Calculated properties

When Co substituting for Ti in tetragonal strontium titanium trioxide (charge -1, spin 2, about C1 symmetry, nucleus: Ti with 6 O at 1.87 to 2.06 Å, 3.88 Å from the atom with the most spin) is calculated with HSE (remark: not checked against measurements; the ground state is unsure; some of the distortion may be the host's own; the sign means little, as η is near 1), the CQ(⁴⁷Ti) is -4.91 MHz and the EFG asymmetry (Vxx − Vyy)/Vzz is 0.95.

When the Mg–vacancy complex (Mg_Ti–V_O) in rutile titanium(IV) oxide (space group P42/mnm, No. 136) (charge -1, spin 1/2, about C1 symmetry, nucleus: Ti with 6 O at 1.91 to 2.03 Å, 3.53 Å from the atom with the most spin, mean of 2 alike) is calculated with HSE (remark: not checked against measurements), the CQ(⁴⁷Ti) is -14.5 MHz and the EFG asymmetry (Vxx − Vyy)/Vzz is 0.39.

When the Ga–Ti complex (Ga_Mg–Ti_Mg) in magnesium monoxide (charge -1, spin 1, about C2v symmetry, nucleus: Ti with 6 O at 2.16 to 2.28 Å, part of the defect and with the most spin) is calculated with DD-PBE0 on HSE06 geometries (remark: not checked against measurements), the CQ(⁴⁷Ti) is -43.8 MHz.

We ran PBEsol on HSE06 geometries on the Ti–H complex (Ti_Al–H_i) in aluminium nitride (charge -1, spin 1/2, about Cs symmetry, nucleus: Ti with 1 H at 1.73 Å and 4 N at 1.99 to 2.13 Å, part of the defect and with the most spin) (remark: not checked against measurements) and found that its CQ(⁴⁷Ti) is -53.7 MHz.

We ran HSE on P on Si's site next to Ti on Hf's site in HfSiO4 (space group I41/amd) (charge -1, spin 1, about Cs symmetry, nucleus: Ti with 7 O at 2.13 to 2.46 Å, part of the defect and with the most spin) (remark: not checked against measurements; the sign means little, as η is near 1) and found that its CQ(⁴⁷Ti) is -49.6 MHz and its EFG asymmetry (Vxx − Vyy)/Vzz is 0.90.

When the Mg–Ti complex (Mg_Hf–Ti_Hf) in monoclinic hafnium(IV) oxide (charge -1, spin 1/2, about C1 symmetry, nucleus: Ti with 7 O at 1.78 to 2.40 Å, part of the defect, 4.2 Å from the atom with the most spin) is calculated with DD-PBE0 on HSE06 geometries (remark: not checked against measurements; this charge is never the stable one), the CQ(⁴⁷Ti) is -20.9 MHz.

When the C–Ti complex (C_O–Ti_Hf) in hafnium zirconate (space group Pc, No. 7) (polar orthorhombic phase, Hf and Zr in alternate (001) planes, charge +1, spin 1/2, on the O site with 2 Hf and 1 Zr at a mean 2.11 Å, about C1 symmetry, nucleus: Ti with 6 O at 1.96 to 2.33 Å and 1 C at 2.02 Å, part of the defect, 2.02 Å from the atom with the most spin) is calculated with HSE (remark: not checked against measurements; this charge is never the stable one), the CQ(⁴⁷Ti) is -54.6 MHz and the EFG asymmetry (Vxx − Vyy)/Vzz is 0.78.